compound, space group, system, theory, remark, result
monoclinic Au3Ag2In, P2/m, -, HSE06, doubtful: it includes the strain energy of another functional's geometry, formation energy -0.10 eV/atom
tetragonal CdS, P4_2/mnm, "(110) face, 7.5-Å-thick slab", r2SCAN+SOC, doubtful: it includes the strain energy of another functional's geometry, surface energy 1.20 J/m2
wolframite-type ScNbO4, P2/c, "niobium-site rhenium (Re_Nb), with 25% rhenium", HISS, -, calculated gap between filled and empty levels 2.629 eV; net spin moment of the cell 2 μB; largest spin moment on one atom 1.088 μB
orthorhombic Fe5Pt4Ni, Pmmm, -, optPBE-vdW, -, magnetic moment 1.59 μB/atom
high-pressure hexagonal Li2CO3, -, "neutral missing carbon atom (v_C), pure-element reservoirs, 36-atom supercell", MACE-MPA-0+D3(BJ) (machine-learned potential), -, formation energy 6.42 eV
tetragonal Mg2Sc2Zr, I4/mmm, -, PBEsol, -, density of states within about 0.2 eV of the Fermi level 0.956 states/eV per atom; shear modulus (Hill average) 34.14 GPa; Young's modulus (Hill average) 84.85 GPa; elastic constant C11 109.2 GPa; elastic constant C12 15.21 GPa; elastic constant C13 42.63 GPa
tetragonal CdSn3Se4, P4/mmm, "tin-site germanium (Ge_Sn) (site 2 of 2), 1 in every 12 substituted", HSE06, doubtful: it includes the strain energy of another functional's geometry, substitution energy 0.21 eV
cubic MoMnIrSi, F-43m, "(110) face, 8.4-Å-thick slab", PBEsol, doubtful, magnetic moment 0.59 μB/atom
rhombohedral Mg2ScSbO6, R3, "neutral antimony-on-magnesium antisite defect (Sb_Mg) (site 2 of 2), pure-element reservoirs, 40-atom supercell", HSE06, doubtful: it includes the strain energy of another functional's geometry, formation energy 8.04 eV
rhombohedral Li2TlBiCl6, R-3, "neutral thallium self-interstitial (Tl_i), pure-element reservoirs, 30-atom supercell", PET-OMat-S (machine-learned potential), -, formation energy 0.36 eV
RbBS3, P21/c, "(001) surface, 8.4 Å film", r2SCAN, -, ionization potential 4.93 eV
LiBaOH, P4/nmm, "Mg substituting for Li, 1 in 8", r2SCAN, -, lattice constant a 3.908 Å; lattice constant c 7.836 Å; mean distance from the doped site to its 5 nearest neighbours 1.965 Å; change in volume per atom 2.484 %
Rb2Ag2HfS4, C222, "Sb substituting for Hf, 1 in 4", LDA, -, net spin moment of the cell 0.998 μB; largest spin moment on one atom 0.134 μB
rhombohedral CoPdGe4, R-3m, "neutral hydrogen interstitial defect (H_i), calculated in a cell of 24 atoms", SCAN+rVV10, -, density of states within about 0.4 eV of the Fermi level 0.351 states/eV per atom
monoclinic Ti2NbCo3, C2/c, "niobium-site manganese (Mn_Nb), 1 in every 4 substituted", PBEsol, -, lattice constant a 7.617 Å; lattice constant b 11.64 Å; lattice constant c 4.002 Å; mean distance from the doped site to its 12 nearest neighbours 2.621 Å; change in volume per atom -2.141 %
triclinic ordered Ga0.6Al0.4P0.2As0.8, P1, "neutral missing aluminum atom (v_Al) (next to 4 As), pure-element reservoirs, 30-atom supercell", LDA, doubtful: it includes the strain energy of another functional's geometry, formation energy 4.05 eV
CrAsTe, Pca21, "(100) surface, 9.4 Å film", r2SCAN, -, surface energy 0.71 J/m2
rhombohedral Al6Ge5, R-3c, "aluminum-site zinc (Zn_Al), 1 in every 24 substituted", HSE06, -, calculated widest gap near the Fermi level 0.695 eV; calculated gap between filled and empty levels 0.000 eV
orthorhombic ordered Ga0.6Al0.4P0.8Sb0.2, Imm2, "neutral gallium-on-aluminum antisite defect (Ga_Al) (next to 2 P and 2 Sb), calculated in a cell of 50 atoms", HSE06, -, mean outward shift of the defect site's first shell of neighbours -0.001 Å; largest shift of a host atom 0.013 Å
Ti4Fe2Ir4Pd2Zn3Ga, Fmm2, -, MACE-MPA-0 (machine-learned potential), -, shear modulus (Hill average) 50.09 GPa; Young's modulus (Hill average) 137.7 GPa; highest zone-centre vibration of the computed cell 264.4 cm⁻¹; energy of mixing from Ti2FeIr2PdZn2 and Ti2FeIr2PdGa2 in the P-4m2 structure -4.345 meV/atom; Poisson's ratio (Hill average) 0.375; longitudinal speed of sound in a polycrystal 4.682 km/s
CdHg2Se2Te, Cmc21, "(110) surface, 13.2 Å film", sX-LDA, -, calculated smallest direct gap 1.165 eV
MgCdSTe, Pmm2, "Bi substituting for Te, 1 in 8", r2SCAN, -, lattice constant a 4.255 Å; lattice constant b 4.398 Å; lattice constant c 6.189 Å; mean distance from the doped site to its 4 nearest neighbours 2.816 Å; change in volume per atom 0.391 %
tetragonal Ba2Ag4Bi3Sb, P-4m2, -, PBEsol, -, density of states within about 0.4 eV of the Fermi level 0.364 states/eV per atom
Sn3Si3N8, Pm, -, MS2, -, volume 13.1 Å³/atom